compound  symmetry  functional  heat of formation [eV atom⁻¹]
ordered W$_{0.5}$Mo$_{0.5}$STe  P-6m2  LDA  -0.6